When F diffusion along the coincidence interface of Ru(0001) with Si-terminated 3C-SiC(111) (matched at 4:3 surface cells, rotated by 30°, SiC strained by 1.4% and 1.4%) is calculated with r2SCAN meta-GGA (remark: this method missed its lab check; an idealized interface), the barrier to interstitial diffusion of F along [2-1-10] is 0.98 eV and the barrier to interstitial diffusion of F along [01-10] is 0.98 eV.